{"compound": "Zr₂Au₆Zn", "space_group": "C2/m, monoclinic", "method": "DFT-r2SCAN", "volume [Å³ per atom]": 18.2}
{"compound": "Mn₂Pd₅Cu", "space_group": "I4/mmm, tetragonal", "method": "DFT-r2SCAN", "magnetisation [T]": 0.93, "spin polarisation at Fermi level [%]": -31}
{"compound": "Y₅AgZn₂", "space_group": "I4/mcm, tetragonal", "method": "DFT-r2SCAN", "resistivity times mean free path along worst axis [×10⁻¹⁶ Ω m²]": 28.4}
{"compound": "C₆H₄ClN₃O₅", "space_group": "P2₁/c, monoclinic", "method": "r²SCAN+rVV10", "mean Bader charge (C) [e]": 0.53, "mean Bader charge (H) [e]": 0.10, "mean Bader charge (O) [e]": -0.60, "mean Bader charge (N) [e]": -0.15, "mean Bader charge (Cl) [e]": -0.17}
{"compound": "Au₆InSb", "space_group": "P4/mmm, tetragonal", "method": "DFT-HSE06", "theoretical band gap [eV]": 0.00}
{"compound": "BaTi₂TeO₈", "space_group": "C2/m, monoclinic", "method": "DFT-r2SCAN", "volume [Å³ per atom]": 16.0}
{"compound": "CaNi4Ga6", "space_group": "P-6m2", "method": "DFT-r2SCAN", "states at the Fermi level per eV per atom of its element (Ca 3d)": 0.22, "states at the Fermi level per eV per atom of its element (Ni 3d)": 0.42, "states at the Fermi level per eV per atom of its element (Ga 4s)": 0.051, "states at the Fermi level per eV per atom of its element (Ga 4p)": 0.21}
{"compound": "GaSnMoO₆", "space_group": "P4₂nm, tetragonal", "method": "r²SCAN+U", "distance to the next valence band of its spin [eV]": 0.49}
{"compound": "MnAuAl₂", "space_group": "P4/mmm, tetragonal", "method": "DFT-r2SCAN", "shear modulus [GPa]": 60.9, "Young's modulus [GPa]": 156, "Poisson ratio": 0.28, "density [g/cm³]": 8.50, "hydrostatic bulk modulus [GPa]": 119, "universal anisotropy index": 0.24}
{"compound": "RbNa2NbO4", "space_group": "I-42m", "method": "r²SCAN + spin-orbit coupling", "valence spin splitting [meV]": 8, "conduction spin splitting [meV]": 0.00}
{"compound": "BaYCu₂O₅", "space_group": "P4/mmm, tetragonal", "method": "DFT-r2SCAN", "field gradient Vzz (Cu) [×10²¹ V/m²]": -3.47, "field gradient's asymmetry (Cu)": 0.00, "quadrupole coupling size (Cu) [MHz]": 18.5, "highest NQR line (Cu) [MHz]": 9.23}
{"compound": "Ba₆MgZn₅", "space_group": "Cmmm, orthorhombic", "method": "DFT-r2SCAN", "mean Bader basin volume (Ba) [Å³]": 32.3, "mean Bader basin volume (Mg) [Å³]": 37.2, "mean Bader basin volume (Zn) [Å³]": 38.1}
{"compound": "Ca2Ag4Al5", "space_group": "Immm", "method": "DFT-r2SCAN", "volume [Å³ per atom]": 20.3}
{"compound": "SnSe", "space_group": "I4/m", "method": "r²SCAN+rVV10", "electron mass (in the ab plane) [m_e]": 0.48, "electron mass (along c) [m_e]": 0.50}
{"compound": "Ti₄NbGa₃", "space_group": "I4/mcm, tetragonal", "method": "DFT-r2SCAN", "nearest neighbours (Ga–Ga) [Å]": 2.52, "nearest neighbours (Nb–Nb) [Å]": 2.52, "nearest neighbours (Ti–Ga) [Å]": 2.68}
{"compound": "La₅Mg₈Si₈", "space_group": "C2/m, monoclinic", "method": "DFT-r2SCAN", "nearest neighbours (Si–Si) [Å]": 2.42, "nearest neighbours (Mg–Si) [Å]": 2.62, "nearest neighbours (La–Si) [Å]": 3.08}